Computed values

## (10-10) TiNbSi surface (#189), 11.7 Å film
HISS+SOC results
calculated band gap: 0.00 eV

## Ge2STe, 2D form
HSE06 hybrid DFT results
calculated band gap: 1.04 eV

## (0 0 1) Cs2HgBr surface (#63), 10.3 Å film
r2SCAN meta-GGA results
calculated band gap: 0.00 eV

## (1 0 1) Hf5MnRh4 surface (#123), 9.4 Å film
HSEsol results
calculated band gap: 0.00 eV

## (10-10) ScAgSe2 surface (#164), 10.0 Å film
r2SCAN meta-GGA results
calculated band gap: 1.07 eV

## Hf3Zr2C2N3 (#107)
r²SCAN+SOC results
calculated band gap: 0.00 eV

## Au5Cu (P4/mmm)
DFT (PBEsol) results
calculated band gap: 0.00 eV

## LiIn2BiS2 (I-4m2)
HSE06 hybrid DFT results
calculated band gap: 0.00 eV

## YScCu2O4 (#164)
optPBE-vdW results
calculated band gap: 2.57 eV

## (10-10) IrRhPd surface (#164), 9.4 Å film
HSE03 results
calculated band gap: 0.00 eV

## K2Al2SeSTe2 (C2)
MGGAC results
calculated band gap: 4.11 eV

## MgOsO4, thin (010)-oriented layer, about 13 Å thick ({110} on the underlying tetragonal axes), with Se for the outermost O
HISS results
calculated band gap: 0.00 eV

## Ga3PAs2 (Cmc21), (110) surface, 11.6 Å film
HSE12 results
calculated band gap: 2.15 eV

## In3GaTeSe3, 2D form
HSE06 hybrid DFT results
calculated band gap: 2.12 eV

## PtNi2, thin (001)-oriented layer, about 11 Å thick, with Cu for the outermost Ni
HSE12s results
calculated band gap: 0.00 eV

## Ta2S3 (#11)
HSE06 hybrid DFT results
calculated band gap: 0.00 eV